Computed values

[transition-state theory on RPBE//r2SCAN+rVV10] adsorbate-free Si(001)-(2×1), reaction C2H4(g) → C2H4* (addition to dangling bonds; one C atom bonds to each site) at the two atoms of one dimer (bare Ge and bare Ge), surface cell area 2.36 nm² (remark: r2SCAN+rVV10 missed its lab check on barriers): log10 of the number of barrier crossings per second per free site from the gas at 1 Torr, 400 °C = 0.2, log10 of the number of barrier crossings per second per free site from the gas at 1 Torr, 600 °C = 0.6, log10 of the number of barrier crossings per second per free site from the gas at 1 Torr, 800 °C = 0.9, log10 of the number of barrier crossings per second per free site from the gas at 1 Torr, 1000 °C = 1.1